## dehydrated amorphous SiO2 surface exposing strained silicon atoms and bearing 1.4 free OH groups per square nanometer, C atom (bonded to H, 2 C and Mg; C-C 1.37 to 1.48 Å, C-Mg 2.34 Å) of intact adsorbed MgCp2, 0.69 nm⁻² coverage
r2SCAN ΔSCF on r2SCAN+rVV10 geometries results
remark: its lab check passed, but had no case like this; one small patch, and a learned potential made the glass; the surface is metastable, as it has a lower form; partly dissociated, with a bond stretched by over 18%; at best metastable, as a reacted form is lower; less sure, as electrons probably drifted into a level that the hole pulls down
C 1s core-level binding energy (CLBE, from the surface's pre-adsorption vacuum level, aligned to one measured peak): 290.77 eV